Calculations on Ba2Cu3LiSb4 (#115) with r2SCAN yield a reflectance (450 nm) of 40 %, a reflectance (550 nm) of 32 %, a reflectance (633 nm) of 31 % and a reflectance (650 nm) of 32 %.
With r2SCAN, we obtain for La2Mg6Y (#191) an absorption of a small sphere in water (400 to 700 nm) of 19 μm²/μm³ and an absorption of a small sphere in water (700 to 1350 nm) of 4.7 μm²/μm³.
Calculations on Ag3Zn2Ga6 (R-3m) with r2SCAN yield an electrons per atom (filled shells, Ga 4p) of 2.3 and a band centre from the Fermi level (filled shells, Ga 4p) of -4.06 eV.
Calculations on ScFePt6 (P4/mmm) with r2SCAN yield a theoretical band gap with spin-orbit coupling of 0.00 eV.